Crystal, Space group, System, Method, Remark, Result
YScAu₂Ge₂, "P3m1, trigonal", +0.8% equibiaxial strain in (0001), HSE06, -, E_strain 1.959 meV per atom; avg. in-plane stress (+ = tension) 1.998 GPa
Co₂HfSi₂, "I4/mmm, tetragonal", +1.2% shear deformation between [100] and [001], HISS, -, theoretical bandgap energy 0.0 eV
Ta2VAlN2, P4/nmm, -, PET-MAD-S 1.6 (machine-learned potential), -, polycrystalline shear modulus in the Voigt-Reuss-Hill approximation 119.8 GPa; isotropic Young's modulus in the Voigt–Reuss–Hill (VRH) scheme 308.7 GPa; C11 429.4 GPa; C12 227.7 GPa; C13 170.5 GPa; C33 273.1 GPa
Mg6CuGa2, P-62m, -, PET-OMat-S (machine-learned potential), without LO-TO splitting, maximum zone-center phonon frequency (no LO-TO splitting) 256 1/cm
MnTiF₆, "R3̄, rhombohedral", -, BLYP, -, net magnetization 0.6 μB/atom
ordered Ga₀.₅Al₀.₅P, "R3̄m, rhombohedral", +3% equibiaxial strain in (0001), SOGGA, -, lowest Γ-point phonon frequency excluding acoustic modes (imaginary reported as negative) 55.25 1/cm
Pt, "Cmcm, orthorhombic", -, optB88-vdW, -, density of states within about 0.2 eV of the Fermi energy 1.885 states/eV per atom; Fermi-surface average of vF 3.703 10⁵ m/s; structural energy difference ΔE relative to the fcc phase 50.60 meV per atom
Ag₂PbO₂, "C2/c, monoclinic", +2.4% biaxial (010) strain at constant perpendicular cell length, PBEsol, -, static dielectric constant κ 14
Ta₂Ti₂CN, "P3̄m1, trigonal", -, vdW-DF3-opt1, -, mean atomic volume 13 Å³ per atom
CsRb₂Bi, "Fm3̄m, cubic", -, PBEsol, -, lowest Γ-point phonon frequency excluding acoustic modes (imaginary reported as negative) 38.46 1/cm
Ta2Ag, I4/mmm, -, AM05, -, formation enthalpy 0.2 eV/atom
Mg₂ZnO₃, "P2₁/m, monoclinic", -, HSE06, -, theoretical min. direct gap 5.036 eV